First-principles data

LiGaS2 (Pna21), (010) surface, 15.8 Å film by r²SCAN (remark: doubtful: it includes the strain energy of another functional's geometry) -> γ_surf 0.55 J m⁻²
BaH2 (Pnma), (001) surface, 11.6 Å film by GGA-PBEsol -> γ_surf 0.51 J m⁻²
TiMo (Cmmm), (010) surface, 11.7 Å film by GGA-PBE -> γ_surf 2.15 J m⁻²
6H-ZnS(10-10), 4.4 Å thin film by PET-OMAD-S (machine-learned potential) -> γ_surf 0.86 J m⁻²
ZrTa(010) (Cmmm, No. 65), 14.3 Å thin film by SevenNet-l3i5 (machine-learned potential) -> γ_surf 1.08 J m⁻²
Ga3PAs2(11-20) (P3m1, No. 156), 5.9 Å thin film by GGA-PBE (remark: doubtful: it includes the strain energy of another functional's geometry) -> γ_surf 0.66 J m⁻²
InAlP2 (P-4m2), (100) surface, 14.0 Å film by optB86b-vdW (remark: doubtful: it includes the strain energy of another functional's geometry) -> γ_surf 0.92 J m⁻²
Mg2AsI(11-20) (R3m, No. 160), 6.6 Å thin film by GGA-PBEsol -> γ_surf 0.37 J m⁻²
ZrTiSi2(010) (Pmn21, No. 31), 20.3 Å thin film by r²SCAN -> γ_surf 2.54 J m⁻²
ZrSi2-type HfSi2(001), 9.1 Å thin film by GGA-PBE (remark: doubtful: it includes the strain energy of another functional's geometry) -> γ_surf 1.50 J m⁻²
wurtzite GaP(10-10), 10.0 Å thin film by r²SCAN -> γ_surf 0.78 J m⁻² [lab value: GaP (zinc-blende, F-43m): surface energy 1.9 J/m² ((110) face)]
NaMo3Se3(0001) (P63/m, No. 176), 11.2 Å thin film by GGA-PBEsol -> γ_surf 1.08 J m⁻²